Calculated properties

Formula & Symmetry & Case & Functional & Result \\
\hline
ErSCl & No. 59 & - & r2SCAN+rVV10 & shear elastic modulus 20 GPa; Young's modulus 50 GPa \\
Sn(NH3)ICl & P1 & - & HSE06 & calculated electronic band gap 3.46 eV \\
Hf3CN & No. 70 & (100) surface plane & r2SCAN & E_vac − E_F 3.45 eV \\
Ti5Ni4CuGaGe4 & No. 160 & - & r2SCAN, from the elastic constants & v_L (polycrystal) 6.38 km/s; transverse elastic wave velocity v_t of the polycrystalline material 3.65 km/s; Debye characteristic temperature from elastic data 490 K \\